Computed values

- elpasolite Cs2NaInF6(1 1 1) surface, top layer half a plane of Na, then CsF3, from the bulk band edges: r2SCAN conduction band minimum below the vacuum level 0.53 eV
- BaCa2Te3(10-11) surface (No. 164), top layer half a plane of Te, then Ca, Te and Ba, from the bulk band edges: r2SCAN+rVV10 conduction band minimum below the vacuum level 3.19 eV
- Ba9La2S12(1 1 0) surface (No. 12), top layer S, then Ba, S, Ba, S and Ba, from the bulk band edges: HSE06 conduction band minimum below the vacuum level 2.05 eV
- GdPS (Pnma), (101) surface, ending in Gd over Gd and S, from the bulk band edges: HSE06 conduction band minimum below the vacuum level 3.30 eV
- cubic La2O3(1 1 0) surface, top layer LaO2, then O, from the bulk band edges: r2SCAN conduction band minimum below the vacuum level 0.60 eV [experiment: La2O3 (P-3m1): electron affinity 1.9 eV]
- ZrSe3(1 1 0) surface (No. 63), top layer Se, then Se and Zr, from the bulk band edges: HSE06 conduction band minimum below the vacuum level 4.41 eV
- CaSnF6 (Fm-3m), (110) surface, ending in 2 F over CaSnF2, from the bulk band edges: HSE06 conduction band minimum below the vacuum level 3.50 eV
- RbCuO2(1 0 0) surface (No. 63), top layer RbCuO2, then RbCuO2, from the bulk band edges: r2SCAN conduction band minimum below the vacuum level 2.86 eV
- C5H10N7NaO2(0 1 0) surface (No. 2), top layer H (out of CH), then CN, H, half a plane of N, C, CH, H, N, H, C, C (out of CH) and H, from the bulk band edges: HSE06 conduction band minimum below the vacuum level 0.83 eV
- pyrochlore Gd2Ru2O7(1 0 0) surface, top layer half a plane of Gd2Ru2, then O, from the bulk band edges: r2SCAN conduction band minimum below the vacuum level 3.20 eV
- MgSc2Se4 spinel(1 0 0) surface, top layer half a plane of Mg, then 2 Se, from the bulk band edges: r2SCAN conduction band minimum below the vacuum level 4.33 eV
- alpha-PbO (P4/nmm), (001) surface, ending in Pb over 2 O, from the bulk band edges: r2SCAN+rVV10 conduction band minimum below the vacuum level 2.80 eV
- W2MoSe6(0001) surface (No. 156), top layer Se, then W, Se, Se, W, Se and Se, from the bulk band edges: r2SCAN+rVV10 conduction band minimum below the vacuum level 3.98 eV
- CHKN2(0 0 1) surface (No. 19), top layer H (out of CNH), then N, KC, N, K, N, CN (out of CNH) and H, from the bulk band edges: r2SCAN+rVV10 conduction band minimum below the vacuum level 0.49 eV
- Gd3RuO7(0 0 1) surface (No. 63), top layer half a plane of O, then half a plane of GdRu, half a plane of O and Gd2O3, from the bulk band edges: HSE06 conduction band minimum below the vacuum level 3.97 eV
- Sr3Cu2Sc2O5S2(0 0 1) surface (No. 139), top layer half a plane of Cu, then S, from the bulk band edges: r2SCAN conduction band minimum below the vacuum level 2.81 eV
- 2H-BaNiO3(10-10) surface (No. 194), top layer Ba, then O, from the bulk band edges: HSE06 conduction band minimum below the vacuum level 1.97 eV
- Ca2V3O8 (C2/m), (31-1) surface, ending in 2 O over VO, from the bulk band edges: HSE06 conduction band minimum below the vacuum level 3.70 eV
- SrMgCoF6(10-10) surface (No. 163), top layer half a plane of Sr2F4, then MgCo, from the bulk band edges: r2SCAN+U conduction band minimum below the vacuum level 2.15 eV
- CuZn(OH)3Cl(0 0 1) surface (No. 11), top layer Cl, then 3 H, from the bulk band edges: HSE06 conduction band minimum below the vacuum level 2.68 eV
- CuGa4AlTe8(0 0 1) surface (No. 111), top layer half a plane of Cu, then 2 Te, from the bulk band edges: HSE06 conduction band minimum below the vacuum level 4.32 eV
- Ba2Cu(BO3)2(1 0 0) surface (No. 12), top layer Ba, then O, from the bulk band edges: r2SCAN conduction band minimum below the vacuum level 1.79 eV
- SrSnTeO6(0001) surface (No. 149), top layer half a plane of Sr, then 3 O, from the bulk band edges: r2SCAN conduction band minimum below the vacuum level 1.66 eV
- SrBiTaO6(10-10) surface (No. 163), top layer Bi (out of BiTa), then half a plane of O, half a plane of O, Ta (out of BiTa) and Sr2O4, from the bulk band edges: r2SCAN conduction band minimum below the vacuum level 4.23 eV